DFT results

According to r2SCAN, Ca2Co2O5 (space group Cc) has a computed gap between filled and empty bands at the mesh's k-points, which can be wider than the band gap (0 if under 0.1 eV) of 0.57 eV.
At the r2SCAN level, Rb4NiCo2O6 (space group P-1) shows a computed gap between filled and empty bands at the mesh's k-points, which can be wider than the band gap (0 if under 0.1 eV) of 0.56 eV.
At the PBE+U level, SrV3Mn4O12 (space group R-3) shows a computed gap between filled and empty bands at the mesh's k-points, which can be wider than the band gap (0 if under 0.1 eV) of 0.00 eV.
According to PBE+U, Gd3Si2P4 (space group C2/c) has a computed gap between filled and empty bands at the mesh's k-points, which can be wider than the band gap (0 if under 0.1 eV) of 0.00 eV.
According to PBE, CuNi4Pr4As8 (space group Amm2) (remark: 4f levels left out) has a computed gap between filled and empty bands at the mesh's k-points, which can be wider than the band gap (0 if under 0.1 eV) of 0.00 eV.
At the PBE+U level, Fe10Os2Eu (space group Immm) shows a computed gap between filled and empty bands at the mesh's k-points, which can be wider than the band gap (0 if under 0.1 eV) of 0.00 eV.
At the PBE+U level, Co2TlO3 (space group P-1) shows a computed gap between filled and empty bands at the mesh's k-points, which can be wider than the band gap (0 if under 0.1 eV) of 0.00 eV.
At the PBE+U level, CaNi2O4 (space group P2/c) shows a computed gap between filled and empty bands at the mesh's k-points, which can be wider than the band gap (0 if under 0.1 eV) of 0.34 eV.
At the PBE+U level, FeMnCr2O6 (space group C2/c) shows a computed gap between filled and empty bands at the mesh's k-points, which can be wider than the band gap (0 if under 0.1 eV) of 1.43 eV.
According to PBE+U, CoV3ScO8 (space group Cc) has a computed gap between filled and empty bands at the mesh's k-points, which can be wider than the band gap (0 if under 0.1 eV) of 1.36 eV.
According to r2SCAN, Fe6OF11 (space group Amm2) has a computed gap between filled and empty bands at the mesh's k-points, which can be wider than the band gap (0 if under 0.1 eV) of 0.00 eV.
At the PBE+U level, ReGdBa2O6 (space group Fm-3m) shows a computed gap between filled and empty bands at the mesh's k-points, which can be wider than the band gap (0 if under 0.1 eV) of 0.00 eV.